At the DFT (LDA) level, a (100) slab of Ag4Al3 (roughly 11 Å in thickness, a {211} face of the cubic parent, outermost silver substituted with mercury) shows an E_vac − EF of 4.24 eV.
According to DFT-PBEsol, a (100) film of LaVO3 (about 8 Å thick, with S for the outermost O) has an E_vac − EF of 5.12 eV.
At the r2SCAN+SOC level, the (100) surface of Ir2Pt (space group I4/mmm) (9.6 Å film) shows an E_vac − EF of 5.02 eV.
According to DFT-PBEsol, the (100) Mg2LaZn4 surface (space group #139) (6.9 Å thick film) has an E_vac − EF of 4.08 eV.
According to DFT (LDA), a (110) film of Hf2MnRh (about 9 Å thick, with Ir for the outermost Mn) has an E_vac − EF of 4.21 eV.
At the r2SCAN+rVV10 level, the (10-10) Ti3Co2Ga3 surface (space group #189) (17.1 Å thick film) shows an E_vac − EF of 4.16 eV.
According to DFT-r2SCAN, the (0001) MoRu2 surface (space group #194) (19.6 Å thick film) has an E_vac − EF of 4.56 eV.
At the DFT-r2SCAN level, the (100) SrAu4ZnIn surface (space group #119) (7.1 Å thick film) shows an E_vac − EF of 4.23 eV.